First-principles data

HfNb2Au9 in P-3m1, on the lattice of Nb2VAu9 / DFT (r2SCAN) (remark: doubtful: two programs disagree under PBEsol) / density of states N(E) averaged over approximately EF ± 0.4 eV: 1.305 states/eV per atom
MgGa in Cmmm, no. 65 / r2SCAN-L / density of states N(E) averaged over approximately EF ± 0.4 eV: 0.329 states/eV per atom
Pd₆HfSn in Fm3̄m, no. 225 / TM / density of states N(E) averaged over approximately EF ± 0.4 eV: 0.202 states/eV per atom
IrRuO₄ in Cmmm, no. 65, 1 + 1 superlattice / DFT-LDA / density of states N(E) averaged over approximately EF ± 0.4 eV: 0.476 states/eV per atom
Ta₂Pt in P4/nmm, no. 129 / optB88-vdW / density of states N(E) averaged over approximately EF ± 0.4 eV: 0.792 states/eV per atom
Ru₂NiPdP₂ in P4̄m2, no. 115 / DFT (PBEsol) (remark: doubtful) / density of states N(E) averaged over approximately EF ± 0.4 eV: 0.522 states/eV per atom
CdPbGeO₄ in Pmc2₁, no. 26, +0.8% biaxial strain in the (100) plane / DFT-LDA / density of states N(E) averaged over approximately EF ± 0.4 eV: 0.133 states/eV per atom
Nb6CN2 in P-31m / optB88-vdW / density of states N(E) averaged over approximately EF ± 0.4 eV: 0.400 states/eV per atom / mixing energy relative to Nb₂N and Nb₂C in the P3̄1m structure: -6.926 meV/atom
Sr₂Pt₃Zn in R3̄m, no. 166 / hybrid DFT (HSE06) / density of states N(E) averaged over approximately EF ± 0.4 eV: 0.258 states/eV per atom / highest Gamma-point phonon wavenumber of the calculated cell: 195.6 cm^-1
TiReSn2S8 in C2/m, on the lattice of ZrReSn2S8 / DFT-LDA / density of states N(E) averaged over approximately EF ± 0.4 eV: 0.497 states/eV per atom
In₂CuGa₃O₆ in C2/m, no. 12, +3% biaxial strain in the (001) plane, other dimensions held / r2SCAN+SOC / density of states N(E) averaged over approximately EF ± 0.4 eV: 0.203 states/eV per atom
Zn₃Ge₃P₃SbAs₂ in Cm, no. 8 / SG4 / density of states N(E) averaged over approximately EF ± 0.4 eV: 0.086 states/eV per atom / mixing energy relative to ZnGePAs and ZnGePSb in the R3m structure: -0.255 meV/atom
Mn₃PdPt₂Ni₆ in C2/m, no. 12 / r2SCAN+rVV10 / density of states N(E) averaged over approximately EF ± 0.4 eV: 0.629 states/eV per atom / spin polarization around the Fermi energy: -26.01 % / maximum site-projected spin moment: 3.811 μB / mixing energy relative to MnPtNi₂ and MnPdNi₂ in the P4/mmm structure: -1.582 meV/atom
NbRh₂Zn in Fmmm, no. 69 / r2SCAN+SOC / density of states N(E) averaged over approximately EF ± 0.4 eV: 0.366 states/eV per atom
Pt₂Co₅NiGe₄ in Fmm2, no. 42 / DFT (PBEsol) / density of states N(E) averaged over approximately EF ± 0.4 eV: 0.998 states/eV per atom / spin polarization around the Fermi energy: -56.70 % / highest Gamma-point phonon wavenumber of the calculated cell: 343.5 cm^-1 / maximum site-projected spin moment: 1.093 μB / mixing energy relative to PtNi₃Ge₂ and PtCo₃Ge₂ in the P4mm structure: 9.211 meV/atom
Ti₃AlN₄ in Pm3̄m, no. 221 / DFT (r2SCAN) / density of states N(E) averaged over approximately EF ± 0.4 eV: 0.374 states/eV per atom / Hill-averaged shear modulus GH: 201.0 GPa / polycrystalline Young's modulus (Hill): 488.6 GPa / highest Gamma-point phonon wavenumber of the calculated cell: 590.6 cm^-1 / mixing energy relative to AlN and TiN in the Fm3̄m structure: 130.7 meV/atom / Poisson's ratio (Hill): 0.215